We ran DFT-HSE06 on wurtzite AlN (shear strain of +3% between the [1-100] and [11-20] directions) (remark: doubtful: the result may have an error that comes from the set-up or the analysis) and found that its hole mass (harmonic mean over directions) is 0.684 m_e.